DFT results

Sb2Se3 (space group Pnma), sheet, 2 layers | PBE+D3 | hole effective mass (harmonic mean over directions) 0.717 m_e
Cs3RbCl4 (space group Im-3m, #229) | r2SCAN | hole effective mass (harmonic mean over directions) 1.318 m_e
Cs3RbWSeO6 (space group P3, #143) | PBE | hole effective mass (harmonic mean over directions) 1.097 m_e
NaLiTaNbO6 (space group R3) | PBE | hole effective mass (harmonic mean over directions) 2.734 m_e | ΔH_mix relative to NaLiNb2O6 (R3) and NaLiTa2O6 (R3) 2.529 meV/atom
Sc2Sb2Se3Te3 (space group Pm, #6) | revTPSS | hole effective mass (harmonic mean over directions) 0.675 m_e
Li2AlInW4O16 (space group C2) | PBE (remark: doubtful) | hole effective mass (harmonic mean over directions) 8.026 m_e
MgSiO3 (space group R3c) | LDA | hole effective mass (harmonic mean over directions) 1.803 m_e
Mg2ZnCd3O6 (space group Cm, #8) | PBEsol (remark: doubtful) | hole effective mass (harmonic mean over directions) 0.499 m_e
Sn2PtS3Se3 (space group Cm, #8), freestanding sheet, 2L | r²SCAN+rVV10 | hole effective mass (harmonic mean over directions) 0.409 m_e
Ag2As2S3TeSe2 (space group Cm) | r2SCAN | hole effective mass (harmonic mean over directions) 0.501 m_e
KLi4TaO5 (space group P-1) | PBEsol (remark: doubtful) | hole effective mass (harmonic mean over directions) 2.304 m_e
Mg3ZnF8 (space group Immm, #71) | PBEsol (remark: doubtful) | hole effective mass (harmonic mean over directions) 2.088 m_e
PbSiCS (space group R3m), sheet, 1 layer | PBEsol+D3 | hole effective mass (harmonic mean over directions) 0.426 m_e
α-CsCl (space group Pm-3m, #221) | revPBE | hole effective mass (harmonic mean over directions) 1.403 m_e
Y2Bi2Se3Te3 (space group Cm, #8), freestanding sheet, layer count 1 | LDA | hole effective mass (harmonic mean over directions) 0.453 m_e
Sn2BiNbO6 (space group R3, #146), freestanding sheet, 2L | r²SCAN+rVV10 | hole effective mass (harmonic mean over directions) 0.665 m_e
Zn2SnSiO6 (space group R3, #146) | r2SCAN | hole effective mass (harmonic mean over directions) 2.506 m_e | ΔH_mix relative to ZnSnO3 (R3c) and ZnSiO3 (R3c) 12.03 meV/atom
Sn2SSe3 (space group Pc, #7) | optB88-vdW | hole effective mass (harmonic mean over directions) 1.317 m_e
InSe (space group R3m, #160), freestanding sheet, 2L | PBE+D3(BJ) | hole effective mass (harmonic mean over directions) 2.336 m_e
GaB3As4 (space group P-43m, #215) | PBE | hole effective mass (harmonic mean over directions) 0.198 m_e | ΔH_mix relative to BAs (F-43m) and GaAs (F-43m) 180.8 meV/atom
BiSb3SSe5 (space group Cm, #8) | PBE+D3 (remark: doubtful: the gap is so narrow that the bands may be inverted) | hole effective mass (harmonic mean over directions) 0.312 m_e
SnZnSe2 (space group R3m, #160), freestanding sheet, layer count 1 | PBE+D3(BJ) | hole effective mass (harmonic mean over directions) 0.233 m_e
Cs4SnPb3Cl12 (space group Im-3m, #229) | PBEsol | hole effective mass (harmonic mean over directions) 0.149 m_e
HfZrO4 (space group P21) | r2SCAN (remark: doubtful) | hole effective mass (harmonic mean over directions) 2.597 m_e
Al6AsP2Sb3 (space group Cm) | r²SCAN+rVV10 | hole effective mass (harmonic mean over directions) 0.234 m_e
Cd2Mg7ZnTe10 (space group Pm, #6) | LDA | hole effective mass (harmonic mean over directions) 0.320 m_e
α-ZrNI | PBE+D3(BJ) | hole effective mass (harmonic mean over directions) 0.376 m_e
Y3NbO7 (space group Cmcm, #63) | r2SCAN | hole effective mass (harmonic mean over directions) 1.843 m_e
CaInAlO4 (space group R3m) | PBEsol (remark: doubtful) | hole effective mass (harmonic mean over directions) 8.820 m_e
Hf2ZrS6 (space group C2/m) | optB88-vdW | hole effective mass (harmonic mean over directions) 0.638 m_e
GaAl3Sb2As2 (space group Amm2, #38) | r2SCAN | hole effective mass (harmonic mean over directions) 0.176 m_e | ΔH_mix relative to GaAl3As4 (Amm2) and GaAl3Sb4 (Amm2) 39.00 meV/atom
Ba3SrTaNbO9 (space group P3m1, #156) | mBJ (remark: doubtful) | hole effective mass (harmonic mean over directions) 2.362 m_e